DFT results

amorphous InGaZnO4 of low density (5.53 g/cm³), O atom (of a hydroxyl; neighbours Ga at 1.86 Å (which has 4 O), Ga at 1.90 Å (4 O); H at 1.033 Å; 1.03 Å from the defect) at interstitial H (charge +1; as a hydroxyl; nearest metals Ga at 2.3 Å, Ga at 2.3 Å, Zn at 2.5 Å, In at 2.9 Å and In at 3.0 Å), 1 eV broadening, energy scale calibrated to ZnO's measured peak by LAK with a full core hole on r²SCAN geometries (remark: such values missed their lab check; a learned potential made the glass; includes a lasting rearrangement of the glass) => rising-edge energy at 0.25 Mb in the O K-edge absorption spectrum 533.97 eV, E_centroid (O K-edge XAS, 528–548 eV) 539.73 eV, O K-edge absorption peak energy (single peak) 540.3 eV